Calculated properties

PET-OMat-S (machine-learned potential) run on PbSn₂Se₃ in Immm finished: volume = 28.5 Å³/atom
HSE06 run on W₃MoRu₂ in P4/mmm finished: volume = 15.0 Å³/atom
r2SCAN+D3(BJ) run on C₄O₆ in P2₁/c finished: volume = 11.1 Å³/atom
r2SCAN+rVV10 run on BaCaCuAl in R3m finished: volume = 33.0 Å³/atom